Calculated properties

r2SCAN on r2SCAN+rVV10 geometries run on phosphosilicate glass (P/Si molar ratio 0.125, simulated as Si32P4O74), reaction Si-O + HBr → Si-Br + H-O of one molecule with one Si-O bond, a single 1.63 Å bond, picked for its low product energy, between the attacked Si (bound to 4 O) and the leaving O (bound to 2 Si, bond angle 137°) (remark: the same calculation in r2SCAN+rVV10 missed its lab check on reaction energies; the glass is a bond-switching model) finished: overall reaction energy from the free gas molecule and guest-free glass to the product (negative if downhill) = 0.13 eV
r2SCAN+rVV10 run on CHF3/(2×1)-O/Mo(110) with half a monolayer of threefold-site O, non-dissociative adsorption, θ = 0.89 nm⁻² finished: q_ads (Bader, net) = -0.03 e, work function change upon adsorption = -0.08 eV
TASK run on SiO2/Si(110), Si dangling bond (backed by three Si, a centre of the Pb family) near the interface, Si side of interface 2, d = 0.9 Å (remark: one site in one model; one charge is only metastable; the same calculation in HSE06 failed its lab check) finished: thermodynamic transition level ε(+1/0) relative to the Si valence band maximum = -0.10 eV
r²SCAN run on an N dangling bond (backed by two Si) near the interface of Si3N4 on the polar faces of Al0.25Ga0.75N, 3.4 Å into the amorphous Si3N4 from interface 2, the N face, (000-1), of Al0.25Ga0.75N against Si3N4 (remark: one site in one model; the same calculation in HSE06 missed its lab check) finished: thermodynamic charge transition level ε(0/-1) referenced to the Al0.25Ga0.75N valence band maximum = 1.52 eV
r2SCAN+rVV10 run on HfCp2Cl2 adsorbed on hydroxylated monoclinic HfO2(-111), with 2.3 terminal OH and 2.3 bridging OH per nm², non-dissociative adsorption, θ = 0.76 nm⁻² finished: q_ads (Bader, net) = 0.00 e, ΔE_vac on adsorption = -0.24 eV
PBEsol + transition-state theory with r2SCAN vibrations run on Si adatom on the mixed Hf/Si-terminated HfSi(001) surface (FeB structure), most stable bulk-truncated termination (remark: the same calculation in r2SCAN missed its lab check on pure metals' adatoms; this ideal face wouldn't be stable in equilibrium) finished: log₁₀(D∥ / cm² s⁻¹) of the defect at 300 °C, parallel to [010] = -13.2
B2GP-PLYP-D3(BJ)//ωB97X-D3(BJ) run on reaction WO2Cl(g) → WOCl(g) + O(g) (remark: not checked against measurements) finished: dissociation energy at 0 K = 7.31 eV
HSE run on diamond cubic Si in Fd-3m, interstitial vanadium diffusion, path: the lowest for long-range travel, charge +2 (remark: the same calculation in r2SCAN missed its lab check) finished: migration volume (positive if pressure raises the barrier) = 7.6 Å³, strain derivative of the migration barrier for biaxial strain in the (001) plane (tensile positive), minimum over orientations = -64 meV/%, rate of change of the diffusion barrier with equibiaxial tensile strain in the (001) plane, highest value over orientations = -48 meV/%, min. dE_m/dε over orientations (uniaxial stress ∥ [110], tensile ε > 0) = -47 meV/%, highest change in migration barrier per unit tensile strain over all orientations, uniaxial stress along [110] = 2 meV/%